Simulation summary

Crystal, Symmetry, Case, Method, Remark, Result
orthorhombic Ag3Sn, -, -, HSE06 hybrid DFT, without LO-TO splitting, maximum zone-center phonon frequency (no LO-TO splitting) 151 cm⁻¹
Fr2NbSeI3Cl2, "Cm, No. 8", -, DFT (PBEsol), -, frequency of the highest optical mode at Γ in the computed cell 335.3 cm⁻¹; energy relative to the composition-weighted average of Fr2NbSeCl5 and Fr2NbSeI5 in their I4mm forms 15.34 meV atom⁻¹; harmonic average of the effective mass of holes over crystal directions 0.639 m₀
ordered NaMg0.5Hg0.5F3, "R3, No. 146", +0.5% uniaxial strain parallel to [1-100], DFT-LDA, -, average volume per atom 12.7 Å^3/atom
ordered BaZr0.5Hf0.5O3, "P4/mmm, No. 123", -, B1WC, -, calculated band gap Eg 4.69 eV
AlTe, "Fmm2, No. 42", -, r2SCAN+D3(BJ), -, average volume per atom 31.7 Å^3/atom
GaBAsSb, "P3m1, No. 156", -, r2SCAN meta-GGA, -, formation energy per atom 0.15 eV/atom
Ba2ZrSnO6, Fm-3m, -, r2SCAN meta-GGA, -, lattice constant a 8.337 Å; density ρ 6.655 g/cc; avg. NN distance rNN 2.251 Å; smallest first-neighbour distance of oxygen 2.074 Å; largest O–ligand distance in the first coordination shell 2.095 Å
GaAl2P2As, "P3m1, No. 156", 1 GPa, PET-OMat-S (machine-learned potential), -, isotropic average of the lattice thermal conductivity tensor at room temperature 38.87 W/(m·K); lattice thermal conductivity κ⊥ (normal to c) at room temperature 42.62 W/(m·K); c-axis lattice thermal conductivity at room temperature 31.36 W/(m·K); directionally averaged lattice thermal conductivity at room temperature without isotope scattering 39.42 W/(m·K)
CoIr3Pt8, C2/m, -, DFT (PBEsol), -, "energy relative to the composition-weighted average of IrPt2 and CoPt2 in their Immm forms -8.126 meV atom⁻¹; Poisson's ratio νH in the Hill approximation 0.327; polycrystalline longitudinal sound velocity 4.691 km/s; speed of sound (shear waves, polycrystal) 2.381 km/s; Debye temperature from elastic constants 326.0 K"
SrMgSb, "I4/mmm, No. 139", -, SOGGA, -, average volume per atom 28.6 Å^3/atom
TiMoN, P4/nmm, on the lattice of HfMoN, r2SCAN meta-GGA, without LO-TO splitting, maximum zone-center phonon frequency (no LO-TO splitting) 527 cm⁻¹
ordered Zr2Si0.75Ge0.25, "P422, No. 89", -, TM, -, average volume per atom 19.3 Å^3/atom